Computed values

PBEsol gives ZnYMgGe2 in #156 an enthalpy of formation of -0.43 eV atom⁻¹.